First-principles data

gas-phase dissociative ionization e⁻ + PH2(vinyl) → PH(vinyl) + H⁺ + 2 e⁻; PBE0-D3(BJ)//ωB97X-D3(BJ) (remark: not checked against measurements); 0 K thermochemical limit for the reaction: 16.71 eV
gas-phase dissociative ionization e⁻ + BH3(NHMe2) → BH3 + HNMe2⁺ + 2 e⁻; ωB97M-V//ωB97X-D3(BJ) (remark: not checked against measurements); 0 K thermochemical limit for the reaction: 9.69 eV
reaction CoF₂Cl(g) + e⁻ → CoF₂(g) + Cl⁻(g); PBE0-D3(BJ)//ωB97X-D3(BJ) (remark: not checked against measurements); 0 K thermochemical limit for the reaction: -1.45 eV
gas-phase dissociative electron attachment e⁻ + Ta(vinyl)F4 → Ta(vinyl)F3⁻ + F; r2SCAN-D4//ωB97X-D3(BJ) (remark: not checked against measurements); 0 K thermochemical limit for the reaction: 5.16 eV
gas-phase DEA channel MoO₂(OH) + e⁻ → MoO₂ + OH⁻; B2GP-PLYP-D3(BJ)//ωB97X-D3(BJ) (remark: not checked against measurements); 0 K thermochemical limit for the reaction: 3.17 eV
WF₄(OH)⁺ + F + 2e⁻ channel in electron ionization of gaseous WF₅(OH); PBE0-D3(BJ)//ωB97X-D3(BJ) (remark: not checked against measurements); 0 K thermochemical limit for the reaction: 13.17 eV
gas-phase dissociative electron attachment e⁻ + HfCp2Cl2 → HfCp2Cl + Cl⁻; r2SCAN-D4//ωB97X-D3(BJ) (remark: not checked against measurements); 0 K thermochemical limit for the reaction: 1.03 eV
gas-phase ion-pair formation e⁻ + GeCl2(OiPr) → GeCl2⁻ + OiPr⁺ (rearranged) + e⁻; PBE0-D3(BJ)//ωB97X-D3(BJ) (remark: not checked against measurements); 0 K thermochemical limit for the reaction: 5.91 eV
gas-phase ion-pair formation e⁻ + Cu(acac)(N2) → Cu(N2)⁺ + acac⁻ + e⁻, acac: acetylacetonato; r2SCAN-D4//ωB97X-D3(BJ) (remark: not checked against measurements); 0 K thermochemical limit for the reaction: 8.84 eV
gas-phase DEA reaction FeCl₂(CO)₃ + e⁻ → FeCl(CO)₃⁻ + Cl; PBE0-D3(BJ)//ωB97X-D3(BJ) (remark: not checked against measurements; a ground state's spin is unsure); 0 K thermochemical limit for the reaction: -0.03 eV
the gas-phase dissociative electron attachment e⁻ + CH3CF2 → CH3CF⁻ + F, parent molecule: 1,1-difluoroethyl radical; CCSD(T)//ωB97X-D3(BJ) (remark: not checked against measurements); 0 K thermochemical limit for the reaction: 4.35 eV
BOF⁺ + F + 2e⁻ channel in electron ionization of gaseous BOF₂; B2GP-PLYP-D3(BJ)//ωB97X-D3(BJ) (remark: not checked against measurements); 0 K thermochemical limit for the reaction: 16.11 eV